DFT results

When one F atom captured by the Si monovacancy in pentatitanium trisilicide (Ti5Si3) (P6_3/mcm) (F adjacent to 3 Ti) is calculated with r²SCAN, the d_min(F-Ti) is 2.07 Å and the d(F–V_Si) with the vacancy at the nearest ideal Si site is 1.01 Å.